Computed values

Crystal & Case & Functional & Remark & ¹¹⁹Sn isotropic hyperfine parameter [MHz] & Anisotropic part (A∥ − a)/2 of the ¹¹⁹Sn hyperfine interaction [MHz] \\
\hline
tetragonal rutile SnO2 & pair made of indium incorporated on the tin sublattice and indium incorporated on the tin sublattice, charge +1, spin 3/2, about C1 symmetry, nucleus: Sn with 6 O at 2.01 to 2.17 Å, 3.79 Å from the atom with the most spin & HSE06 & a lower, rearranged state exists; a state with opposed spins is lower; the ground state is unsure; the isotropic part lacks core polarization & 37.4 & 1.84 \\